Computed values

One impact of a neutral 50 eV Ar atom on fluorine-terminated silicon (100) in the 2×1 reconstruction (one F at each end of every dimer) (incident at 75° from the normal, on a line that passes 0.63 Å from F 1.5 Å above the top and 1.83 Å from F 1.5 Å above the top, slab at 0 K, at the moment of the greatest force on the projectile) was studied in PBEsol on r2SCAN geometries (remark: not checked against measurements; one trajectory, not a mean), where its potential energy (relative to the slab at rest and the projectile far away) equals 12.91 eV.